Simulation summary

Nb2Ni9Ag (P4/mmm, tetragonal) / r²SCAN / states at the Fermi level: 0.26 per eV per atom